Calculated properties

At the r2SCAN+rVV10 with HSE06 band edges level, Sb_Zn in trigonal calcium zinc antimonide CaZn₂Sb₂ (P-3m1) (remark: further charges may be stable) shows a transition level above valence band (+1/-1) of 0.26 eV and a transition level below conduction band (+1/-1) of 0.24 eV.
According to r2SCAN with HSE06 band edges, Oᵢ in collinsite (Ca₂Mg(PO₄)₂·2H₂O) has a transition level above valence band (+1/0) of 0.89 eV, a transition level below conduction band (+1/0) of 6.58 eV, a transition level above valence band (0/-2) of 3.45 eV and a transition level below conduction band (0/-2) of 4.02 eV.